Calculated properties

Within HSE06, the rhombohedral cesium germanium chloride(112̄0) surface (Cl-terminated, with CsGeCl beneath, from the bulk band edges) is found to have an electron affinity of 2.90 eV.